compound	system	theory	remark	result
CaMgSi2O6 in the amorphous state	reaction Ca-O + NH3 → Ca-NH2 + H-O of one molecule with one Ca-O bond, at one 2.31 Å bond picked for a low transition state and for a low product, with the attacked Ca bonded to 6 O, and the leaving O to 1 Si and 2 Ca at angles of 108° and 132° to the bond	r2SCAN+rVV10	a learned potential made the glass; other bonds change too	ZPVE contribution to the reactant-complex energy (w.r.t. the infinitely separated molecule and glass) 0.15 eV
sp²-bonded amorphous phase of BN	reaction B-N + HBr → B-Br + H-N of one molecule with one B-N bond, at one 1.48 Å bond picked as typical, with the attacked B bonded to 3 N, and the leaving N to 3 B at angles of 105° and 108° to the bond	r2SCAN+rVV10	the glass is a bond-switching model	ZPVE contribution to the reactant-complex energy (w.r.t. the infinitely separated molecule and glass) 0.06 eV; ΔE_ZPE for the reaction (starting from the free gas and the empty glass) 0.15 eV
amorphous SiBCN with 8% H (modelled as Si28B24N54C8H10)	reaction Si-C + CH3OH → Si-OCH3 + H-C of one molecule with one Si-C bond, at one 1.93 Å bond picked for a low transition state, with the attacked Si bonded to 3 N and 1 C, and the leaving C to 2 B and 2 Si at angles of 95°, 112° and 129° to the bond	r2SCAN+rVV10	the glass is a bond-switching model; this glass's gap and easiest reactions may be those of defects	ZPVE contribution to the reactant-complex energy (w.r.t. the infinitely separated molecule and glass) 0.11 eV; zero-point energy (ZPE) contribution to the transition state energy, referenced to the isolated molecule and the empty glass 0.07 eV
hydrogenated amorphous silicon carbon nitride (SiCN:H) with 21 at.% H (model composition Si46N32C26H28)	reaction Si-N + HCl → Si-Cl + H-N of one molecule with one Si-N bond, at one 1.71 Å bond picked for a low transition state and as typical, with the attacked Si bonded to 1 H and 3 N, and the leaving N to 1 H and 2 Si at angles of 92° and 131° to the bond	r2SCAN+rVV10	the glass is a bond-switching model; this glass's gap and easiest reactions may be those of defects	ZPVE contribution to the reactant-complex energy (w.r.t. the infinitely separated molecule and glass) 0.05 eV